{"formula": "the reaction acac* + CH3OH* → Hacac* + CH3O* on Rh(211)", "case": "Hacac: acetylacetone (enol), acac: acetylacetonate", "xc": "r2SCAN+rVV10//rev-vdW-DF2", "remark": "the same calculation in rev-vdW-DF2 missed its lab check; the slab's lower magnetic state isn't used", "activation barrier from the separately adsorbed reactants [eV]": 0.33}
{"formula": "the reaction CH2CHC(C)O* + O* → CHCHC(C)O* + OH* on Ru(10-15)", "xc": "rev-vdW-DF2", "remark": "this method missed its lab check", "activation barrier from the separately adsorbed reactants [eV]": 1.77}
{"formula": "surface reaction CH3C* + O* ⟶ CH2C* + OH* on the Mo(111) slab", "xc": "optB88-vdW//rev-vdW-DF2", "remark": "the same calculation in rev-vdW-DF2 missed its lab check", "activation barrier from the separately adsorbed reactants [eV]": 0.97}
{"formula": "surface reaction Si2H6(ads) + F(ads) → SiH3SiH2(ads) + HF(ads) on Ir(111) bearing 11.6 preadsorbed F per nm²", "case": "1.03 nm² cell", "xc": "RPBE//rev-vdW-DF2", "remark": "a pose with a barely broken bond is lower; an adsorbate has partly split; an adsorbed state may be short-lived; it may split as it lands; only an estimate, as no saddle converged", "activation barrier from the separately adsorbed reactants [eV]": 0.52}